DFT results

TiCoSi (space group Pnma) was studied in r²SCAN, where its states at the Fermi level per eV per atom of its element (Ti 3d) equals 0.71, its states at the Fermi level per eV per atom of its element (Co 3d) equals 0.48 and its states at the Fermi level per eV per atom of its element (Si 3p) equals 0.098. Within r²SCAN, Sc$_2$Ta (space group C2/m) is found to have a states at the Fermi level per eV per atom of its element (Sc 3d) of 0.72 and a states at the Fermi level per eV per atom of its element (Ta 5d) of 0.64. Within r²SCAN, Zn7Ga5 (space group C2/m) is found to have a states at the Fermi level per eV per atom of its element (Zn 3d) of 0.010, a states at the Fermi level per eV per atom of its element (Ga 4s) of 0.094 and a states at the Fermi level per eV per atom of its element (Ga 4p) of 0.31. MnPt$_{12}$Cu$_3$ (space group P4/mmm) was studied in r²SCAN, where its states at the Fermi level per eV per atom of its element (Mn 3d) equals 0.24, its states at the Fermi level per eV per atom of its element (Pt 5d) equals 0.80 and its states at the Fermi level per eV per atom of its element (Cu 3d) equals 0.27. Y$_5$Rh$_6$Zn (space group Immm) was studied in r²SCAN, where its states at the Fermi level per eV per atom of its element (Y 4d) equals 0.25, its states at the Fermi level per eV per atom of its element (Rh 4d) equals 0.18 and its states at the Fermi level per eV per atom of its element (Zn 3d) equals 0.005. Within r²SCAN, YCr$_6$Si$_6$ (space group Amm2) is found to have a states at the Fermi level per eV per atom of its element (Y 4d) of 0.23, a states at the Fermi level per eV per atom of its element (Cr 3d) of 0.68 and a states at the Fermi level per eV per atom of its element (Si 3p) of 0.13. Within r²SCAN, Ir2Zn (space group C2/m) is found to have a states at the Fermi level per eV per atom of its element (Ir 5d) of 1.03 and a states at the Fermi level per eV per atom of its element (Zn 3d) of 0.020. CaIrP (space group P213) was studied in r²SCAN, where its states at the Fermi level per eV per atom of its element (Ca 3d) equals 0.13, its states at the Fermi level per eV per atom of its element (Ir 5d) equals 0.21 and its states at the Fermi level per eV per atom of its element (P 3p) equals 0.16. Within r²SCAN, Pd$_3$Te$_2$ (space group R32) is found to have a states at the Fermi level per eV per atom of its element (Pd 4d) of 0.26, a states at the Fermi level per eV per atom of its element (Te 5s) of 0.038 and a states at the Fermi level per eV per atom of its element (Te 5p) of 0.36. Within r²SCAN, MgIr$_2$Al (space group P4/mmm) is found to have a states at the Fermi level per eV per atom of its element (Ir 5d) of 0.26 and a states at the Fermi level per eV per atom of its element (Al 3p) of 0.17. Within r²SCAN, K$_3$Na$_2$TlF$_9$ (space group P-3m1) is found to have a states at the Fermi level per eV per atom of its element (Tl 6s) of 0.00, a states at the Fermi level per eV per atom of its element (Tl 6p) of 0.001 and a states at the Fermi level per eV per atom of its element (F 2p) of 1.07. Y2AlSi (space group P21/m) was studied in r²SCAN, where its states at the Fermi level per eV per atom of its element (Y 4d) equals 0.52, its states at the Fermi level per eV per atom of its element (Al 3p) equals 0.18 and its states at the Fermi level per eV per atom of its element (Si 3p) equals 0.11.